Simulation summary

a-In–Ga–Zn–O with cation ratio In:Ga:Zn = 1:4:1, Ga atom (bonded to 4 O; 3.56 Å from the defect) at an O vacancy with one H 2.5 Å away (charge +1; as H on metal; the missing O was bonded to 3 Ga; the metals nearest to the vacant site are Ga at 1.8 Å, Ga at 2.2 Å, Ga at 2.3 Å, Zn at 2.8 Å and Ga at 3.1 Å) | r2SCAN meta-GGA (remark: not checked against measurements; a learned potential made the glass; without the cell's charged background, about 0.2 eV higher per unit of positive charge; with the core hole its sign may differ) | Ga 1s BE shift (initial state only) vs. mean Ga BE of the defect-free film: -0.09 eV | change in the atom's initial-state Ga 1s binding energy on introducing the defect: -0.32 eV
amorphous Ga-Zn oxide (Ga:Zn = 1:1), Ga atom (bonded to 5 O; 3.26 Å from the defect) at an O vacancy holding one H (charge -1; as H on metal; the missing O was bonded to 1 Ga and 3 Zn; nearest metals Zn at 1.7 Å, Zn at 1.9 Å, Ga at 2.2 Å, Zn at 2.6 Å and Ga at 3.2 Å) | r2SCAN meta-GGA (remark: not checked against measurements; a learned potential made the glass; metals trap two of the electrons; without the cell's charged background, about 0.2 eV higher per unit of positive charge; with the core hole its sign may differ) | Ga 1s BE shift (initial state only) vs. mean Ga BE of the defect-free film: -0.44 eV | change in the atom's initial-state Ga 1s binding energy on introducing the defect: -0.35 eV
a-In–Ga–Zn–O with cation ratio In:Ga:Zn = 2:3:1, Ga atom (bonded to 4 O; 3.50 Å from the defect) at interstitial H (charge +1; as a hydroxyl; nearest metals Ga at 2.5 Å, In at 2.6 Å, In at 2.8 Å, In at 2.8 Å and In at 3.1 Å) | r2SCAN meta-GGA (remark: not checked against measurements; a learned potential made the glass; without the cell's charged background, about 0.2 eV higher per unit of positive charge; with the core hole its sign may differ) | Ga 1s BE shift (initial state only) vs. mean Ga BE of the defect-free film: -0.10 eV | change in the atom's initial-state Ga 1s binding energy on introducing the defect: -0.06 eV
amorphous ternary oxide containing gallium and zinc in a mole ratio of 5 to 1, Ga atom (bonded to 4 O; 2.89 Å from the defect) at an O vacancy (charge 0; the missing O was bonded to 2 Ga and 1 Zn; nearest metals Ga at 1.6 Å, Ga at 1.6 Å, Zn at 2.3 Å, Ga at 2.9 Å and Ga at 3.2 Å) | r2SCAN meta-GGA (remark: not checked against measurements; a learned potential made the glass; with the core hole its sign may differ) | Ga 1s BE shift (initial state only) vs. mean Ga BE of the defect-free film: 0.34 eV | change in the atom's initial-state Ga 1s binding energy on introducing the defect: 0.08 eV
amorphous ternary oxide containing gallium and zinc in a mole ratio of 1 to 2, Ga atom (bonded to 4 O; 2.92 Å from the defect) at interstitial H (charge -1; as H on metal; nearest metals Zn at 1.6 Å, Zn at 1.7 Å, Zn at 2.3 Å, Zn at 2.5 Å and Ga at 2.9 Å) | r2SCAN meta-GGA (remark: not checked against measurements; a learned potential made the glass; usually not the lowest form at this charge; without the cell's charged background, about 0.2 eV higher per unit of positive charge; with the core hole its sign may differ) | Ga 1s BE shift (initial state only) vs. mean Ga BE of the defect-free film: -0.48 eV | change in the atom's initial-state Ga 1s binding energy on introducing the defect: -0.15 eV
Ga2O3 in the amorphous state, Ga atom (bonded to 4 O; 3.25 Å from the defect) at interstitial H (charge +1; as a hydroxyl; nearest metals Ga at 2.4 Å, Ga at 2.7 Å, Ga at 3.1 Å, Ga at 3.3 Å and Ga at 3.3 Å) | r2SCAN meta-GGA (remark: not checked against measurements; a learned potential made the glass; without the cell's charged background, about 0.2 eV higher per unit of positive charge; with the core hole its sign may differ) | Ga 1s BE shift (initial state only) vs. mean Ga BE of the defect-free film: -0.10 eV | change in the atom's initial-state Ga 1s binding energy on introducing the defect: 0.13 eV
amorphous ternary oxide containing gallium and zinc in a mole ratio of 2 to 1, Ga atom (bonded to 4 O; 3.39 Å from the defect) at an O vacancy with one H 2.6 Å away (charge -1; as H on metal; the missing O was bonded to 3 Ga; the metals nearest to the vacant site are Ga at 1.4 Å, Ga at 1.6 Å, Ga at 2.2 Å, Ga at 3.4 Å and Zn at 3.4 Å) | r2SCAN meta-GGA (remark: not checked against measurements; a learned potential made the glass; metals trap two of the electrons; without the cell's charged background, about 0.2 eV higher per unit of positive charge; with the core hole its sign may differ) | Ga 1s BE shift (initial state only) vs. mean Ga BE of the defect-free film: -0.14 eV | change in the atom's initial-state Ga 1s binding energy on introducing the defect: -0.03 eV
amorphous ternary oxide containing indium and gallium in a mole ratio of 1 to 2, Ga atom (bonded to 4 O; 3.13 Å from the defect) at an O vacancy holding one H (charge +1; as H on metal; the missing O was bonded to 3 Ga; nearest metals Ga at 1.6 Å, Ga at 2.8 Å, Ga at 2.9 Å, In at 3.1 Å and Ga at 3.5 Å) | r2SCAN meta-GGA (remark: not checked against measurements; a learned potential made the glass; without the cell's charged background, about 0.2 eV higher per unit of positive charge; with the core hole its sign may differ) | Ga 1s BE shift (initial state only) vs. mean Ga BE of the defect-free film: -0.11 eV | change in the atom's initial-state Ga 1s binding energy on introducing the defect: -0.03 eV
a-In–Ga–Zn–O with cation ratio In:Ga:Zn = 2:1:3, Ga atom (bonded to 4 O; 3.04 Å from the defect) at interstitial H (charge -1; as H on metal; nearest metals Zn at 1.6 Å, Zn at 1.7 Å, Ga at 2.5 Å, Zn at 2.5 Å and Ga at 3.0 Å) | r2SCAN meta-GGA (remark: not checked against measurements; a learned potential made the glass; usually not the lowest form at this charge; without the cell's charged background, about 0.2 eV higher per unit of positive charge; with the core hole its sign may differ) | Ga 1s BE shift (initial state only) vs. mean Ga BE of the defect-free film: 0.05 eV | change in the atom's initial-state Ga 1s binding energy on introducing the defect: -0.06 eV
amorphous ternary oxide containing gallium and zinc in a mole ratio of 1 to 5, Ga atom (bonded to 4 O; 2.54 Å from the defect) at an O vacancy with one H 2.4 Å away (charge -1; as H on metal; the missing O was bonded to 4 Zn; the metals nearest to the vacant site are Zn at 1.6 Å, Zn at 1.6 Å, Zn at 1.8 Å, Zn at 2.3 Å and Zn at 3.2 Å) | r2SCAN meta-GGA (remark: not checked against measurements; a learned potential made the glass; the structure isn't a minimum in HSE06; it may ionize in a larger cell; metals trap two of the electrons, and in HSE06 such forms are almost never as stable as charge +1; without the cell's charged background, about 0.2 eV higher per unit of positive charge; with the core hole its sign may differ) | Ga 1s BE shift (initial state only) vs. mean Ga BE of the defect-free film: 0.10 eV | change in the atom's initial-state Ga 1s binding energy on introducing the defect: -0.19 eV
a-In–Ga–Zn–O with cation ratio In:Ga:Zn = 1:3:2, Ga atom (bonded to 4 O; 2.94 Å from the defect) at interstitial H (charge +1; as a hydroxyl; nearest metals Zn at 2.3 Å, In at 2.6 Å, Ga at 2.8 Å, Zn at 2.9 Å and Ga at 2.9 Å) | r2SCAN meta-GGA (remark: not checked against measurements; a learned potential made the glass; includes a lasting rearrangement of the glass; without the cell's charged background, about 0.2 eV higher per unit of positive charge; with the core hole its sign may differ) | Ga 1s BE shift (initial state only) vs. mean Ga BE of the defect-free film: -0.31 eV | change in the atom's initial-state Ga 1s binding energy on introducing the defect: -0.10 eV
a-In–Ga–Zn–O with cation ratio In:Ga:Zn = 1:2:1, Ga atom (bonded to 4 O; 3.19 Å from the defect) at interstitial H (charge -1; as H on metal; nearest metals Ga at 1.6 Å, Zn at 2.6 Å, Ga at 2.8 Å, Zn at 2.9 Å and In at 3.0 Å) | r2SCAN meta-GGA (remark: not checked against measurements; a learned potential made the glass; usually not the lowest form at this charge; includes a lasting rearrangement of the glass; without the cell's charged background, about 0.2 eV higher per unit of positive charge; with the core hole its sign may differ) | Ga 1s BE shift (initial state only) vs. mean Ga BE of the defect-free film: -0.04 eV | change in the atom's initial-state Ga 1s binding energy on introducing the defect: -0.14 eV